formula, space group, case, functional, result
delafossite ScCuO2, "R-3m, no. 166", temperature: 300, Boltzmann equation in r2SCAN, "mean relative phonon linewidth at 300 K (BTE, r2SCAN) 1.70 %; fraction of the phonon thermal conductivity carried by interband tunneling at 300 K (r2SCAN BTE) 1.00 %"
PbZnRbCs, "Pnma, no. 62", temperature: 300, Boltzmann equation in r2SCAN, "mean relative phonon linewidth at 300 K (BTE, r2SCAN) 5.60 %"
ordered KGa0.5Al0.5O2, "Pbca, no. 61", temperature: 300, Boltzmann equation in r2SCAN, "mean relative phonon linewidth at 300 K (BTE, r2SCAN) 5.96 %; fraction of the phonon thermal conductivity carried by interband tunneling at 300 K (r2SCAN BTE) 54.36 %"
KCsAs, "P6_3/mmc, no. 194", -, Boltzmann equation in r2SCAN+rVV10, "mean relative phonon linewidth at 300 K (BTE, r2SCAN) 12.84 %"
spinel Cr2MgO4, -, temperature: 300, Boltzmann equation in r2SCAN, "mean relative phonon linewidth at 300 K (BTE, r2SCAN) 0.46 %; fraction of the phonon thermal conductivity carried by interband tunneling at 300 K (r2SCAN BTE) 1.39 %"
Sn2Ag2Ge3P6, "I-42m, no. 121", temperature: 300, Boltzmann equation in r2SCAN+rVV10, "mean relative phonon linewidth at 300 K (BTE, r2SCAN) 1.24 %; fraction of the phonon thermal conductivity carried by interband tunneling at 300 K (r2SCAN BTE) 10.92 %"
AgMgAuSiTe4, I-4, temperature: 300, Boltzmann equation in r2SCAN+rVV10, "mean relative phonon linewidth at 300 K (BTE, r2SCAN) 14.33 %"
GaCr4, "R-3m, no. 166", temperature: 300, Boltzmann equation in r2SCAN, "mean relative phonon linewidth at 300 K (BTE, r2SCAN) 0.30 %; fraction of the phonon thermal conductivity carried by interband tunneling at 300 K (r2SCAN BTE) 1.00 %"
AlInAuAgTe4, "I-4, no. 82", temperature: 300, Boltzmann equation in r2SCAN+rVV10, "mean relative phonon linewidth at 300 K (BTE, r2SCAN) 10.31 %"
MnGeO4, "Cmmm, no. 65", temperature: 300, Boltzmann equation in r2SCAN, "mean relative phonon linewidth at 300 K (BTE, r2SCAN) 0.78 %; fraction of the phonon thermal conductivity carried by interband tunneling at 300 K (r2SCAN BTE) 0.59 %"
AlSi4C4N, Pmc21, -, Boltzmann equation in r2SCAN+rVV10, "mean relative phonon linewidth at 300 K (BTE, r2SCAN) 0.15 %; direction-averaged lattice contribution to the thermal conductivity at 300 K from Boltzmann transport theory at the r2SCAN level 280.23 W m-1 K-1; mean phonon thermal conductivity κ_ph at 300 K and 20 nm grain size calculated using r2SCAN with van der Waals corrections 26.12 W m-1 K-1"
ordered TlTe0.5Se0.25S0.25, "Pmc2_1, no. 26", temperature: 300, Boltzmann equation in r2SCAN+rVV10, "mean relative phonon linewidth at 300 K (BTE, r2SCAN) 12.97 %"
In3AgTe5, "R3, no. 146", temperature: 300, Boltzmann equation in r2SCAN+rVV10, "mean relative phonon linewidth at 300 K (BTE, r2SCAN) 22.86 %"
GeSi7O16, P3121, -, Boltzmann equation in r2SCAN, "mean relative phonon linewidth at 300 K (BTE, r2SCAN) 1.70 %; direction-averaged lattice contribution to the thermal conductivity at 300 K from Boltzmann transport theory at the r2SCAN level 3.63 W m-1 K-1"
Pb2Se7O16, "P1, no. 1", temperature: 300, Boltzmann equation in r2SCAN, "mean relative phonon linewidth at 300 K (BTE, r2SCAN) 11.85 %"